First-principles data

With DFT-PBEsol, we obtain for monoclinic Y5Rh2O12 (C2/m, monoclinic) (at a pressure of 8 GPa) (remark: doubtful: the smearing may have much effect on the result) a net magnetic moment μ of 0.12 μB/atom.